DFT results

NaCl-type potassium bromide / RPBE / static k value 6.7; vs measured: static permittivity 4.9 (B1, 10^2 to 10^10 Hz)